Simulation summary

With r²SCAN, we obtain for SrPtGaSn₂ in Fmm2 a cell volume per atom of 24 Å3/atom.